Calculated properties

We ran LAK on r2SCAN geometries on an H atom (of a hydroxyl; nearest O at 0.994 and 1.64 Å; its O has Zn at 2.00 Å (which has 5 O), Zn at 2.07 Å (4 O), In at 2.16 Å (6 O)) at interstitial H (charge +1; as a hydroxyl; nearest metals Zn at 2.3 Å, Zn at 2.4 Å, Zn at 2.5 Å, In at 2.5 Å and In at 2.7 Å) in amorphous InGaZnO<sub>4</sub> (remark: such values missed their lab check, which had only other elements; a learned potential made the glass) and found that its quadrupole coupling C_Q of ²H is 0.197 MHz and its field-gradient asymmetry η is 0.04.